Simulation summary

HISS gives an interface-adjacent O vacancy for o-Hf$_{0.5}$Zr$_{0.5}$O$_2$(100) on a-SiO$_2$ (4.6 Å deep in the a-SiO$_2$ layer measured from interface 2, bonded to 2 Si) (remark: one site in one model; not converged with the cell's size; the same calculation in HSE06 missed its lab check) an effective correlation energy U (charge +1) of -2.75 eV.
B2GP-PLYP-D3(BJ)//ωB97X-D3(BJ) predicts that the gas-phase ion-pair formation e⁻ + MoO2Cl2(AsH3) → MoOCl2(AsH3)⁺ + O⁻ + e⁻ (remark: not checked against measurements) has a thermochemical threshold energy at 0 K of 11.86 eV.
harmonic transition-state theory on RPBE//rev-vdW-DF2 gives C$_2$H$_6$(a) → C$_2$H$_5$(a) + H(a) on NiAl(110)-Al/Ni a log10 of the backward rate constant in s⁻¹ (300 °C, per site at unit coverages) of 7.1 and a log10 of the reaction probability per collision from the gas (300 °C) of -16.8.
PBEsol on HSE06 geometries predicts that Si on N's site in beta-Si3N4 (P63/m) (charge +2, spin 1/2, on the N site with 3 Si at a mean 1.73 Å, about C1 symmetry, nucleus: Si with 4 N at 1.71 to 1.87 Å, 2.91 Å from the atom with the most spin) has a net spin on the atom (in its Voronoi cell) of 0.007 electrons.
ωB97M(2)//PBE0-D3(BJ) predicts that the gas-phase reaction Ti(NMe2)3(OEt) → Ti(NMe2)3 + OEt (remark: not checked against measurements) has a bond dissociation enthalpy at 298 K of 448.8 kJ/mol.
LDA on PBEsol geometries predicts that randomly distributed substitutional H on N sites in cubic HfN (hafnium(III) nitride) (Fm$\bar{3}$m) (c = 12.0/100 per lattice site, or 24% relative to N sites only) has a density of states at the Fermi level of 0.30 states/(eV atom).
HSE06 on r2SCAN geometries gives gallium-doped 4H-SiC (P6_3mc) containing 3.0×10²¹ cm⁻³ of substitutional Ga_C (6.25% of that sublattice) (neutral dopants periodically arranged on hexagonal sites (4 Si neighbors, symmetry 3m), undoped lattice constants from r2SCAN, SOC omitted) (remark: not checked against measurements; another form is close in energy, and other methods may prefer it; the valence band edge is ill-defined) a calculated mean energy of the majority-spin Ga p level in the gap (above the valence band edge) of 0.62 eV, a calculated bottom of the majority-spin Ga p level in the gap (above the valence band edge) of 0.44 eV, a calculated top of the majority-spin Ga p level in the gap (above the valence band edge) of 0.77 eV, a filling of the majority-spin Ga p level in the gap of 100 % and a share on Ga of the majority-spin Ga p level in the gap of 33 %.
r2SCAN predicts that a Zn atom (bonded to 4 O; 3.89 Å from the defect) at an O vacancy holding one H (charge +1; as H on metal; the missing O was bonded to 1 In, 1 Ga and 2 Zn; nearest metals Ga at 1.7 Å, In at 2.2 Å, Zn at 2.9 Å, Zn at 3.0 Å and Zn at 3.0 Å) in amorphous indium gallium zinc oxide with an atomic ratio of In:Ga:Zn = 3:1:2 (remark: not checked against measurements; a learned potential made the glass; includes a lasting rearrangement of the glass; without the cell's charged background, about 0.2 eV higher per unit of positive charge; with the core hole its sign may differ) has an initial-state Zn 1s binding-energy shift (relative to its element's mean in the defect-free film) of -0.10 eV and an initial-state Zn 1s binding-energy shift (relative to the same atom without the defect) of -0.47 eV.